{"compound": "amorphous Si0.5Ti0.5O1.22N0.52 on 4H-SiC", "method": "dielectric-dependent PBE0", "remark": "a learned potential made the glass", "calculated forbidden gap width of the dielectric [eV]": 4.574}
{"compound": "amorphous Si0.9Ti0.1O1.71N0.19 on Si3Ge", "method": "dielectric-dependent PBE0", "remark": "a learned potential made the glass; this method failed its lab check", "calculated forbidden gap width of the dielectric [eV]": 7.404}
{"compound": "amorphous Sc0.6Ti0.4O1.24N0.31 on GaN", "method": "dielectric-dependent PBE0", "remark": "a learned potential made the glass", "calculated forbidden gap width of the dielectric [eV]": 4.018}
{"compound": "4H-SiC/a-Sc0.6Ta0.4O1.9 interface", "method": "dielectric-dependent PBE0", "remark": "a learned potential made the glass", "calculated forbidden gap width of the dielectric [eV]": 5.772}